At the DFT-r2SCAN level, LaAc2NpO8 (space group P2/m) shows a splitting of the top two valence bands of 0.13 eV. According to r²SCAN+U, MgSc2V2O8 (space group C2) has a pressure coefficient of the band gap dE_g/dP of -0.6 meV/GPa, a theoretical dE_g/d ln V of 0.07 eV, a theoretical dE_g^dir/d ln V of 0.00 eV, a logarithmic volume derivative of the magnetic moment of 0.23 and a modulus of hydrostatic compression of 108 GPa. According to DFT-r2SCAN, ScHfN2 (space group P6_3/mmc) has a volume per atom of 11.6 Å3/atom. At the r²SCAN+rVV10 level, RbBaInBr6 (space group P-31c) shows a theoretical minimum direct energy gap of 3.30 eV. According to r²SCAN+rVV10, Cs2BaPaSe4 (space group P2/m) has a maximum spin moment within an atomic sphere of 0.98 μ_B. At the DFT-r2SCAN level, Zr4Ni2Ga5 (space group P2/m) shows a nearest-neighbour Ni–Ni distance of 2.47 angstrom, a shortest Ni–Ga bond length of 2.55 angstrom, a shortest Zr–Ni bond length of 2.63 angstrom and a nearest-neighbour Ga–Ga distance of 2.65 angstrom. At the r²SCAN+rVV10 level, SbCl4F (space group I-4) shows a mean atoms-in-molecules (AIM) charge on Sb of 2.59 e, a mean atoms-in-molecules (AIM) charge on Cl of -0.46 e and a mean atoms-in-molecules (AIM) charge on F of -0.76 e. According to r²SCAN shifted to the HSE06 gap, La2PH3 (space group P-3m1) has a theoretical offset of the absorption onset above the band gap of 0.49 eV, a direct absorption onset at α = 10 μm⁻¹ of 2.27 eV, a linear absorption coefficient (direct transitions, 589 nm) of 3.4 per μm and a η_max of an ideal 0.5 μm thick solar cell (direct transitions only) of 16.0 %.